DFT results

Calculations on interstitial Cr in ceria (CeO2) in Fm-3m with DFT-HSE06 (remark: a lower state may be missing; less sure for a partly filled d or f shell; r2SCAN misplaces the host's 4f levels; an unsure finite-size correction; the host's gap may be too narrow; this method missed its lab check) yield a transition level (4+/5+) above Ev of 0.46 eV and a transition level (4+/5+) below Ec of 3.17 eV.

With HSE06 on r²SCAN geometries, we obtain for an O atom (neighbours Ga at 1.86 Å (which has 4 O), In at 2.12 Å (5 O), In at 2.13 Å (3 O); 2.79 Å from the defect) at an O vacancy holding one H (charge 0; as H on metal; the missing O was bonded to 2 In, 1 Ga and 1 Zn; nearest metals Ga at 1.8 Å, Zn at 1.8 Å, In at 2.3 Å, In at 3.5 Å and In at 3.6 Å) in melt-quenched amorphous InGaZnO₄ (quench rate 270 K/ps) (remark: a learned potential made the glass; this form is never the stable one in HSE06) an atomic s spin population ρs in the PAW sphere of 0.005 electrons and a p spin population ρp inside the atom's PAW sphere of 0.049 electrons.

Calculations on a C atom (bonded to 2 H, N and C) of intact adsorbed HNEtMe on bare Si(100), with buckled dimers (p(2×2)) (coverage 0.85 per nm²) with PBEsol ΔSCF on r²SCAN+rVV10 geometries (remark: not checked against measurements) yield a core-level C 1s binding-energy shift (relative to C bonded to 2 H, N and C in gaseous HNEtMe) of 0.02 eV.

With r²SCAN+rVV10, we obtain for (Zn, Hf)-codoped GaN in the rocksalt structure (12.5% and 12.5% of cation sites, respectively) (relaxed lattice parameters and positions (zero stress), one Ga₃₆Zn₆Hf₆N₄₈ SQS, no configurational averaging) (remark: not checked against measurements) an a of 4.281 Å.

Calculations on the reaction C5H9O2* + H2O → tBuCOOH + OH* at a full inhibitor layer of pivalic acid (bound by tBuCOOH → C5H9O2* + ½ H2; 3.4 per nm²) on bare Cu(111) surface (supercell area of 1.48 nm²) with rev-vdW-DF2//r²SCAN+rVV10 (remark: r2SCAN+rVV10 missed its lab check on layers' densities and losses) yield a reaction energy before product desorption, relative to the separated reactants of -0.25 eV, a ΔEr for non-interacting reactants going to non-interacting products of 0.51 eV and an energy cost of desorbing the volatile by-product of 0.76 eV.

Calculations on an O atom (bonded to 1 In and 3 Zn at 1.96 to 2.15 Å) in amorphous In-Ga-Zn oxide (In:Ga:Zn = 5:1:6) (defect-free, quenched sample 1) with r²SCAN with semicore states (remark: such values missed their lab check; a learned potential made the glass) yield a ¹⁷O C_Q of 3.26 MHz.

Calculations on an O atom (bonded to 2 In and 2 Zn; 3.01 Å from the defect) at an O vacancy holding one H (charge +1; as H on metal; the missing O was bonded to 2 In and 2 Zn; nearest metals Zn at 1.8 Å, In at 2.2 Å, In at 2.4 Å, Zn at 2.6 Å and Zn at 3.0 Å) in a-In-Zn-O (cation ratio In:Zn = 1:3) with HSE06 on r²SCAN geometries (remark: such values missed their lab check; a learned potential made the glass; the sign means little, as η is near 1) yield a ¹⁷O C_Q of 1.59 MHz.

With RPBE on rescaled r²SCAN cells, we obtain for the amorphous phase of Zr₆₁Ni₃₉ (spin polarization not included) (remark: not checked against measurements; a learned potential made the glass) a volumetric mass density of 6.95 g/cm³.